Q: What does DFT-r2SCAN give for Pd₂Pt₂Cu₅ (space group P1̄)?
A: The shear modulus is 54.0 GPa, the elastic modulus is 148 GPa, the Poisson's ratio ν is 0.37, the crystal density is 12.8 g/cc, the bulk modulus is 189 GPa and the universal elastic anisotropy (AU) is 1.7.

Q: What does DFT-r2SCAN give for Nd(ClO₄)₃ (space group P6₃/m)?
A: The minimum Cl–O interatomic distance is 1.41 Å and the minimum Nd–O interatomic distance is 2.46 Å.

Q: What does r2SCAN shifted to the HSE06 gap give for AcCrPuO₆ (space group P3̄1c)?
A: The refractive index in the long-wavelength limit is 2.32, the ε∞ is 5.36, the refractive index at a wavelength of 589 nm is 2.86, the long-wavelength Δn is 0.371, the 589 nm birefringence is 0.912 and the lowest photon energy with direct absorption coefficient α_dir ≥ 1 μm⁻¹ is 2.00 eV.

Q: What does DFT-r2SCAN give for the 193Ir Mössbauer spectrum of Co3Ir (space group Pnma)?
A: The Ir isomer shift relative to Ir metal is 0.97 mm/s.